1. SiHI2 adsorbed on the Si-terminated (110) face of Mo3Si after preadsorption of 3.7 N(CH3)2 species per nm², 1.35 nm² of surface per periodic cell: rev-vdW-DF2 (remark: the layer rearranges into a higher form than its reference, and a lower one may exist; the search may have missed a lower arrangement of the layer) net Bader charge on the adsorbate -0.60 e, work function change on adsorption 0.78 eV, highest harmonic wavenumber of the adsorbate 1435 cm-1
2. OH/Au(111), clean surface, molecularly adsorbed at 0.86 per nm²: r2SCAN+rVV10 (remark: the real surface's reconstruction is left out) net Bader charge on the adsorbate -0.50 e, work function change on adsorption -0.30 eV, magnitude of the adsorbate's Hirshfeld spin moment 0.00 μB
3. MoCl5/Ta(110), clean surface, molecularly adsorbed at 0.81 per nm²: r2SCAN+rVV10 (remark: at best metastable, as a reacted form is lower in r2SCAN+rVV10) net Bader charge on the adsorbate -2.70 e, work function change on adsorption 0.27 eV, magnitude of the adsorbate's Hirshfeld spin moment 0.00 μB
4. NH2NH adsorbate on Ir(211) precovered with acetylacetonate (acac) at an areal density of 1.6 nm⁻², 1.82 nm² cell, acac: acetylacetonate: rev-vdW-DF2 (remark: the layer rearranges into a higher form than its reference, and a lower one may exist; the layer has a lower arrangement that the search missed; the search may have missed a lower arrangement of the layer) net Bader charge on the adsorbate -0.07 e, work function change on adsorption -0.26 eV, highest harmonic wavenumber of the adsorbate 3348 cm-1
5. Al(acac)I adsorbed on Al-terminated NiAl(100), acac: acetylacetonate: rev-vdW-DF2 net Bader charge on the adsorbate -2.41 e, work function change on adsorption (one adsorbate per 1.0 nm²) -0.04 eV, highest harmonic wavenumber of the adsorbate 3037 cm-1
6. adsorbed N2 on Mo(110) with preadsorbed CH2CHCH2 at 2.7 per nm², 1.12 nm² of surface per periodic cell: rev-vdW-DF2 net Bader charge on the adsorbate -1.48 e, work function change on adsorption 0.06 eV, highest harmonic wavenumber of the adsorbate 1057 cm-1
7. Si(OEt)4 adsorbed on bare GaN(10-10), molecularly adsorbed at 0.55 per nm²: r2SCAN+rVV10 (remark: partly dissociated, with a bond stretched by over 18%) net Bader charge on the adsorbate 0.10 e, vacuum level shift on adsorption -0.59 eV
8. Ta(NMe2)5 adsorbed on hydroxylated β-Ga2O3(010), with 5.8 terminal OH and 5.8 bridging OH per nm², molecularly adsorbed at 0.73 per nm²: r2SCAN+rVV10 net Bader charge on the adsorbate 0.07 e, vacuum level shift on adsorption -0.50 eV
9. CCO on Rh(100): rev-vdW-DF2 net Bader charge on the adsorbate -0.40 e, work function change on adsorption (one adsorbate per 1.16 nm²) 0.05 eV, highest harmonic wavenumber of the adsorbate 2059 cm-1
10. atomic Ni adsorbed on Ni/Si-terminated NiSi(010) (axes b < a < c): rev-vdW-DF2 net Bader charge on the adsorbate -0.38 e, work function change on adsorption (one adsorbate per 1.16 nm²) 0.03 eV, highest harmonic wavenumber of the adsorbate 246 cm-1
11. adsorbed NH3 on Ru(0001) with preadsorbed PF3 at 2.9 per nm², 1.02 nm² of surface per periodic cell: rev-vdW-DF2 net Bader charge on the adsorbate 0.18 e, work function change on adsorption -0.53 eV, highest harmonic wavenumber of the adsorbate 3427 cm-1
12. atomic N adsorbed on bare tetragonal SrTiO3(001), SrO-ended, θ = 0.83 nm⁻²: r2SCAN+rVV10 (remark: the real surface's reconstruction is left out; a bond of the surface opens) net Bader charge on the adsorbate -0.68 e, vacuum level shift on adsorption 0.42 eV, magnitude of the adsorbate's Hirshfeld spin moment 0.54 μB
13. SiH3(NMe2) adsorbed on Cu(100), with half a layer of Cl in fourfold hollows (c(2×2)), coverage 0.99 per nm², intact: r2SCAN+rVV10 net Bader charge on the adsorbate 0.06 e, work function change on adsorption -0.19 eV
14. Mo(NH3)P(PF3)2 on β-Mo2N(001) with both Mo and N atoms in the terminating layer: rev-vdW-DF2 net Bader charge on the adsorbate -0.98 e, work function change on adsorption (one adsorbate per 1.62 nm²) -0.04 eV, highest harmonic wavenumber of the adsorbate 3455 cm-1
15. Mo(C6H6)2 adsorbed on Si(100)-(2×1) with one OH and one H per dimer, all OH on the same side of the row, molecularly adsorbed at 0.85 per nm²: r2SCAN+rVV10 (remark: the surface is metastable, as it has a lower form) net Bader charge on the adsorbate 0.10 e, vacuum level shift on adsorption -0.68 eV
16. adsorbed SiCl4 on Si-terminated TaSi2(10-12) carrying 7.9 pre-adsorbed Cl per nm², 1.53 nm² of surface per periodic cell: rev-vdW-DF2 (remark: the surface itself rearranges; the layer rearranges into a lower form than its reference; may include a further rebuilding of the surface) net Bader charge on the adsorbate 0.01 e, work function change on adsorption -0.05 eV, highest harmonic wavenumber of the adsorbate 593 cm-1
17. Ru(acac)3 adsorbed on Al-terminated RuAl(100) precovered with 11.2 H per nm², 1.61 nm² cell, acac: acetylacetonate: rev-vdW-DF2 net Bader charge on the adsorbate -2.72 e, work function change on adsorption -1.14 eV, highest harmonic wavenumber of the adsorbate 3108 cm-1
18. SiH2Cl2 adsorbed on Si-terminated PtSi(011) (axes b < a < c) precovered with 15.8 Si per nm², 1.58 nm² cell: rev-vdW-DF2 (remark: the search may have missed a lower arrangement of the layer) net Bader charge on the adsorbate -0.04 e, work function change on adsorption -0.07 eV, highest harmonic wavenumber of the adsorbate 2211 cm-1
19. SiMe3(NMe2) adsorbed on bare InAs(110), coverage 0.64 per nm², intact: r2SCAN+rVV10 net Bader charge on the adsorbate 0.05 e, vacuum level shift on adsorption -0.78 eV
20. PF3 adsorbed on CsCl-type RuSi(110), Ru/Si termination, Si precoverage 12.3 nm⁻², 0.97 nm² of surface per periodic cell: rev-vdW-DF2 net Bader charge on the adsorbate -1.24 e, work function change on adsorption 0.51 eV, highest harmonic wavenumber of the adsorbate 818 cm-1
21. iPrOH adsorbed on bare hexagonal La2O3(0001), molecularly adsorbed at 0.83 per nm²: r2SCAN+rVV10 net Bader charge on the adsorbate -0.04 e, vacuum level shift on adsorption -0.05 eV
22. CoCl2 adsorbed on Co/Si-terminated CoSi(100) precovered with 8.5 Cl per nm², 1.17 nm² cell: rev-vdW-DF2 (remark: the surface itself rearranges; the layer rearranges into a higher form than its reference, and a lower one may exist; an adsorbed state may be short-lived) net Bader charge on the adsorbate -0.49 e, work function change on adsorption 0.39 eV, highest harmonic wavenumber of the adsorbate 347 cm-1
23. TaF5 adsorbed on Al-terminated Al3Ta(110) precovered with 3.6 CH3CH(CH2)CH3 per nm², 1.4 nm² cell: rev-vdW-DF2 (remark: the layer rearranges into a higher form than its reference, and a lower one may exist; an adsorbed state may be short-lived) net Bader charge on the adsorbate -1.83 e, work function change on adsorption 0.25 eV, highest harmonic wavenumber of the adsorbate 615 cm-1
24. Si-terminated CoSi2(111) with 6.1 Si per nm² preadsorbed plus adsorbed atomic H, 1.49 nm² of surface per periodic cell: rev-vdW-DF2 (remark: the surface itself rearranges) net Bader charge on the adsorbate -0.62 e, work function change on adsorption -0.16 eV, highest harmonic wavenumber of the adsorbate 2051 cm-1
25. SiH3 adsorbed on Si-terminated MnP-type RhSi(011) (axes b < a < c) precovered with 8.8 CH3 per nm², 1.58 nm² of surface per periodic cell: rev-vdW-DF2 (remark: the layer has a lower arrangement that the search missed; the search may have missed a lower arrangement of the layer) net Bader charge on the adsorbate 0.29 e, work function change on adsorption -0.04 eV, highest harmonic wavenumber of the adsorbate 2144 cm-1
26. atomic F on IrSi(011), Si termination, axis convention b < a < c, precovered by 5.1 Cl per nm², 1.57 nm² of surface per periodic cell: rev-vdW-DF2 net Bader charge on the adsorbate -0.85 e, work function change on adsorption 0.06 eV, highest harmonic wavenumber of the adsorbate 645 cm-1
27. B2H6/fluorinated rutile-SnO2(110) (F_t 4.7 nm⁻², F_br 4.7 nm⁻²), molecularly adsorbed at 0.78 per nm²: r2SCAN+rVV10 (remark: at best metastable, as a reacted form is lower in r2SCAN+rVV10) net Bader charge on the adsorbate 0.03 e, vacuum level shift on adsorption -0.10 eV
28. TiI4 adsorbed on Al-terminated γ-TiAl(110) precovered with 8.8 H per nm², 1.37 nm² cell: rev-vdW-DF2 net Bader charge on the adsorbate -1.53 e, work function change on adsorption 0.82 eV, highest harmonic wavenumber of the adsorbate 187 cm-1
29. Si3H8 on the Si-terminated (111) facet of TiSi2 (C54 structure) after preadsorption of 3.7 N(CH3)2 per nm², 1.36 nm² of surface per periodic cell: rev-vdW-DF2 (remark: an adsorbed state may be short-lived; it may split as it lands) net Bader charge on the adsorbate -0.01 e, work function change on adsorption 0.09 eV, highest harmonic wavenumber of the adsorbate 2158 cm-1
30. adsorption structure of InCl3 on bare, non-hydroxylated m-HfO2(-111), molecularly adsorbed at 0.76 per nm²: r2SCAN+rVV10 net Bader charge on the adsorbate -0.10 e, vacuum level shift on adsorption 0.58 eV
31. Pt(MeCp)Me3 adsorbed on bare wurtzite ZnO(10-10), coverage 0.75 per nm², intact: r2SCAN+rVV10 (remark: partly dissociated, with a bond stretched by over 18%) net Bader charge on the adsorbate 0.07 e, vacuum level shift on adsorption -0.56 eV
32. SiH2CH3 at Ni-terminated Ni2Si(100) (δ phase, b < a < c axis convention) precovered by 5.7 CO per nm², 1.05 nm² of surface per periodic cell: rev-vdW-DF2 (remark: the layer rearranges into a higher form than its reference, and a lower one may exist) net Bader charge on the adsorbate 0.22 e, work function change on adsorption -0.32 eV, highest harmonic wavenumber of the adsorbate 3071 cm-1